Simulation summary

[PBE+D3(BJ)] sodium silver fluoride (NaAg3F4) in Pm-3m (remark: doubtful: it includes the strain energy of another functional's geometry): energy relative to the composition-weighted average of AgF and NaF in their Fm-3m forms = 18.49 meV per atom
[PBE+rVV10L] sodium silver fluoride (NaAgF2) in P4/mmm (remark: doubtful: it includes the strain energy of another functional's geometry): energy relative to the composition-weighted average of AgF and NaF in their Fm-3m forms = 25.08 meV per atom